Task: estimate the HSE06 result for W on the Ga site (W(Ga)) in monoclinic gallium oxide (in its lowest form at each charge) (remark: not checked against measurements).
Answer: charge-state +3 relaxation volume, Fermi level pinned to the valence band edge 6.9 Å3, relaxation volume in charge state +3 with the Fermi level at the conduction band minimum 29.1 Å3, dE_f/dε_∥ ((001) biaxial strain, tension positive, charge state +3, EF = E_VBM) -83 meV/% and slope of defect formation energy vs. tensile strain, uniaxial stress along [100], charge +3, Fermi level at the valence band edge 30 meV/%

Task: estimate the RPBE ΔSCF on r²SCAN+rVV10 geometries result for a Ru atom (in C10H9Ru; bonded to 10 C) of the adsorbed product of the step RuCp2 → C10H9Ru* + H* (RuCp2 dissociates at a C-H bond of a ring) on bare Ru(0001) surface (coverage 0.99 per nm²) (remark: not checked against measurements; the product may have lower forms; less sure for a transition metal in a compound).
Answer: core-level Ru 3d5/2 binding-energy shift (relative to Ru bonded to 10 C in gaseous RuCp2, after adding the adsorbate-free surface's work function) -0.61 eV

Task: estimate the r²SCAN+rVV10 result for wurtzite AlN with Mg on 12.5% of the cation sites and Hf on 12.5% of the cation sites (stress-free, one quasi-random Al36Mg6Hf6N48 cell, uniform polarization reversal through the layered hexagonal structure) (remark: this method missed its lab check; real films switch at far lower fields).
Answer: intrinsic coercive field from the maximum slope of the switching path, forward 16.7 MV/cm and theoretical intrinsic coercivity from the steepest slope of the polarization-reversal path, backward 16.9 MV/cm

Task: estimate the rev-vdW-DF2 result for an ordered monolayer of the phosphonic acid C6H6F9O3P (R-PO(OH)2 → RPO3H* + H*, R = 1H,1H,2H,2H-perfluorohexyl, H* on a surface anion) on bare α-Al2O3(0001) (remark: not checked against measurements; a small difference, which magnifies errors; at one density or more, protons moved, so the layer isn't quite the equation's product; at one density or more, includes a rearrangement of the surface).
Answer: reaction energy per additional molecule as coverage goes from 2.04 to 2.56 nm⁻² (negative if favourable) -5.2 eV and reaction energy per additional molecule as coverage goes from 2.56 to 3.41 nm⁻² (negative if favourable) -2.0 eV

Q: What does HSE06 ΔSCF on r²SCAN+rVV10 geometries give for an O atom (in a molecule with no bond to the surface; bonded to 2 H; accepting 2 H bonds from O, donating an H bond to O) of intact adsorbed H2O on α-cristobalite SiO2(101) with 4.9 single silanols per nm² (coverage 0.61 per nm²) (remark: its lab check passed, but had no case like this)?
A: The O 1s XPS peak position on a binding-energy scale zeroed at the adsorbate-free surface's vacuum level and calibrated with one measured line is 539.79 eV and the O 1s binding energy shift relative to the substrate peak is 1.84 eV.

Task: estimate the HSE06+rVV10 on r²SCAN+rVV10 geometries result for W single atom on freestanding 1H-MoS2 (monolayer) with a 21.8° tilt grain boundary of 5-7 dislocation cores and S-S bonds (where it lands, in a periodic sheet of 120 atoms) (remark: the cell has a second, opposite boundary; the spin state depends on the k-mesh).
Answer: HOMO level, with the atom-side vacuum level as zero -5.81 eV and LUMO energy relative to the vacuum level on the atom's side -5.39 eV

Task: estimate the RPBE//rev-vdW-DF2 result for SiH3SiH(ads) on NiSi(111) with Ni/Si termination (remark: the same calculation in rev-vdW-DF2 missed its lab check; some starts fell apart, so it may be short-lived).
Answer: ΔEf [SiH4(g)/H2(g) reference] -0.31 eV

Task: estimate the HSE06-D3(BJ)//r²SCAN+rVV10 result for the reaction HfBr3* + F* → Hf vacancy + HfFBr3(g) at a top Hf atom (originally bonded to 6 F) on amorphous HfOF2 (a-HfOF2) (1.39 nm² cell) (remark: not checked against measurements; a state may be metastable; one site of one small amorphous model).
Answer: energy cost of releasing the etch product from the surface into the gas phase 2.54 eV

Q: What does ωB97M-V/SMD//B3LYP-D4 give for the second transition state in the aqueous cleavage of the Nb-N bond of NbO(OH)2-NHNbO(OH)2 (a cluster model of the oxidised surface of a nitride of Nb) by H2O2 (keeping its O-O bond) (3 further explicit waters, etchant at 1 mol/L, a path on which the metal first binds the new group; at this point: H transfer)?
A: The Nb(central)–N(leaving) Wiberg index is 0.53, the partial charge on the central Nb from IAO population analysis is 1.82 e and the IAO charge on the leaving N is -0.96 e.

Q: What does HSE06 on r²SCAN+rVV10 geometries give for a free-standing (001) film of 6 cation layers cut from monoclinic (P21/c) HfO2 (with 2 HF taken up on each face per 26 Å² cell) (remark: not checked against measurements; sensitive to the arrangement of H)?
A: The size of the vacuum-level shift from one face to the other is 0.60 eV and the ionization energy shift with respect to the bare film (referenced to the bulk band edge, average of both faces) is -0.08 eV.

Task: estimate the r2SCAN result for an O atom (bonded to 1 In, 1 Ga and 2 Zn; 3.68 Å from the defect) at interstitial H (charge +1; as a hydroxyl; nearest metals Zn at 2.5 Å, In at 2.7 Å, Zn at 2.8 Å, Ga at 3.0 Å and Zn at 3.0 Å) in amorphous In-Ga-Zn oxide (In:Ga:Zn = 1:3:2) (remark: such values missed their lab check; a learned potential made the glass).
Answer: ¹⁷O quadrupolar coupling constant C_Q 2.43 MHz and EFG tensor asymmetry 0.66

Q: What does r2SCAN give for an O atom (neighbours Zn at 2.02 Å (which has 4 O), Zn at 2.03 Å (4 O), Zn at 2.10 Å (4 O), Zn at 2.14 Å (4 O), Zn at 2.29 Å (5 O); H at 2.13 Å; 2.13 Å from the defect) at interstitial H (charge 0; as H on metal; nearest metals Zn at 1.7 Å, Zn at 2.0 Å, Zn at 2.0 Å, Zn at 2.7 Å and Zn at 3.1 Å) in a-In-Zn-O (cation ratio In:Zn = 1:3) (remark: a learned potential made the glass; the structure isn't a minimum in HSE06; this form is never the stable one in HSE06)?
A: The A_iso(¹⁷O) is -43.0 MHz, the ¹⁷O hyperfine tensor eigenvalue closest to zero is -15.0 MHz, the ¹⁷O hyperfine coupling Ayy (intermediate-magnitude principal value) is -15.0 MHz and the principal ¹⁷O HFCC (largest in magnitude) is -99.0 MHz.

Q: What does DD-r²SCAN give for a Zn-vacancy complex (V(Si)–Zn(Si)) in diamond cubic silicon (net spin 0 μB at charge 0 and 1 μB at charge -1) (remark: it has rearranged away from the named sites; such values missed their lab check)?
A: The PL FWHM (0 K, electron capture, initial charge 0) is 0.06 eV and the photoluminescence linewidth at 0 K for recombination of a valence-band hole with the defect in charge state -1 is 0.07 eV.

Task: estimate the LDA on r²SCAN+rVV10 geometries result for a wurtzite Al0.67Sc0.33N(0001) film sandwiched between two Al(111) electrodes under short-circuit boundary conditions (8 cation planes thick, ordered alloy with zigzag chains of the rarer cation, fcc Al strained to fit the film, abrupt single-domain model, with 1/3 O added for each outermost cation at its top interface) (remark: not checked against measurements; an electrode reconstructed).
Answer: change in mean electron barrier of both interfaces on polarization reversal (Pup − P_down) -0.51 eV and energy difference between polarization states (up minus down) -0.26 J/m²

Task: estimate the ωB97M-V//ωB97X-D3(BJ) result for the gas-phase dissociative electron attachment e⁻ + OCH3 → CH3 + O⁻ (parent molecule: methoxy radical) (remark: not checked against measurements).
Answer: 0 K thermochemical limit for the reaction 2.47 eV

Q: What does HISS give for interstitial B in 4H-SiC (space group P63mc) (net spin 0 μB at charge +1 and 1 μB at charge 0, in a metastable form at charge +1) (remark: one charge is never the lowest (negative U); such values missed their lab check)?
A: The E_rel (q = +1, from the q = 0 geometry) is 0.55 eV, the HR factor, q = +1, starting at the q = 0 geometry is 8.6, the ħΩ (charge +1, +1/0 configuration coordinate) is 58 meV, the E_rel (q = 0, from the q = +1 geometry) is 0.48 eV, the HR factor, q = 0, starting at the q = +1 geometry is 7.5 and the ħΩ (charge 0, +1/0 configuration coordinate) is 58 meV.